DFT results

formula; symmetry; theory; CIELAB lightness L*; color coordinate a*; CIELAB b*; CIELAB chroma C*
ScRhGe; P4/nmm, #129; r²SCAN; 76; -5; 2; 5